Q: What does rev-vdW-DF2//r²SCAN+rVV10 give for the reaction 1/2 Br2(g) → Br(surface) on clean ZrN(100) surface after uptake of 4.8 Br atoms/nm² (0.84 nm² slab cell) (remark: not checked against measurements)?
A: The mean energy change of the reaction on going from zero to this coverage is -2.60 eV and the mean reaction energy between 2.4 nm⁻² and this coverage is -2.47 eV.

Task: estimate the r²SCAN+rVV10 result for the reaction O-H* + BH3 → O-BH2* + H2 (first ligand exchange) on α-cristobalite SiO2(101) surface with 4.9 single silanol groups/nm² (A_cell = 1.63 nm²) (remark: this method missed its lab check on barriers).
Answer: transition-state energy above the adsorbed reactants 0.87 eV, ΔETS (vs. separated reactants) -0.04 eV and ΔE‡_rev (adsorbed products → TS) 1.39 eV

Task: estimate the HSE06 on r²SCAN geometries result for diamond (Fd-3m) with 0.781% of the C atoms replaced by As (1.4×10²¹ cm⁻³) (periodically repeated neutral dopants, lattice constants fixed at the undoped r2SCAN values, no SOC) (remark: not checked against measurements).
Answer: dopant scattering strength for electrons 0.00 eV from the band edge at scattering vector 0.88 Å⁻¹, as rms matrix element times cell volume 71 eV Å³

Q: What does r2SCAN give for a Ga atom (bonded to 4 O; 3.39 Å from the defect) at an O vacancy (charge 0; the missing O was bonded to 2 Ga and 1 Zn; nearest metals Ga at 0.9 Å, Ga at 2.0 Å, Zn at 2.2 Å, Zn at 2.9 Å and Ga at 3.2 Å) in amorphous 2:3:1 indium-gallium-zinc oxide (remark: not checked against measurements; a learned potential made the glass; includes a lasting rearrangement of the glass; with the core hole its sign may differ)?
A: The Ga 1s binding energy shift without final-state effects, relative to the Ga average in the defect-free film is 0.14 eV and the initial-state ΔBE(Ga 1s) vs. the same atom without the defect is 0.07 eV.

Q: What does r2SCAN give for Ca substituting for Al at a mixed (a+c) threading dislocation in aluminium nitride (AlN) in P63mc (b = 1/3⟨11-23⟩, line direction [0001], slip plane (1-100), lowest-energy core found, one defect every 10.0 Å along the line) (remark: this method missed its lab check in Si; may not be converged with the cell's size)?
A: The binding energy to the dislocation (positive = attractive) at a Fermi level 0.9 eV above the VBM is 3.38 eV and the binding energy to the dislocation (positive = attractive) at a Fermi level 3.58 eV above the VBM is 2.92 eV.

Task: estimate the LC-ωPBE-D3(BJ)/SMD//B3LYP-D4 with no outer waters result for the aqueous conversion of [Sr(C3H2O4)(OH)(H2O)5]⁻ (roughly dodecahedral, singlet, ligand bound by 2 carboxyl O) to [Sr(C3H2O4)(OH)(H2O)4]⁻ (capped trigonal prismatic, singlet, ligand bound by 2 carboxyl O) (balanced by liquid water; ligand, in any protonation state: malonate) (remark: not checked against measurements).
Answer: ΔG°(25 °C) -12.8 kJ/mol

Q: What does r²SCAN molecular dynamics give for the recoil ejection of GaCl from the surface of bare amorphous InGaZnO4 plus 6.0 HCl/nm² (kick along the outward normal to the group GaCl as a whole with ligands that it shared with its neighbours, which has 4 Ga-O and 1 Cl-Zn bonds to the surface and whose Ga lies 3.52 Å below the highest atom, 1.16 nm² cell at 0 K, one trajectory after a recoil of 14.28 eV, the departing fragment being the kicked atoms with any ligands that hung on them, less any that have broken away) (remark: may be off, as the trajectory didn't conserve energy well; a learned potential made the glass)?
A: The restoring force on the departing fragment at 10.3 fs is 4.06 eV/Å, the restoring force on the departing fragment at 20.8 fs is 4.99 eV/Å, the restoring force on the departing fragment at 32.8 fs is 5.23 eV/Å, the restoring force on the departing fragment at 47.8 fs is 4.36 eV/Å, the restoring force on the departing fragment at 64.3 fs is 1.55 eV/Å and the restoring force on the departing fragment at 83.8 fs is 2.26 eV/Å.

Task: estimate the BEEF-vdW on rescaled rev-vdW-DF2 geometries result for Mg in place of one Si atom 2.7 Å below the Si-terminated hexagonal MoSi2(10-11) surface (remark: the same calculation in rev-vdW-DF2 missed its lab check on pure metals).
Answer: substitution energy of Mg for Si relative to bulk Mg and bulk Si 1.25 eV and impurity segregation energy, E(this site) − E(same site type 4.5 Å deep) -0.12 eV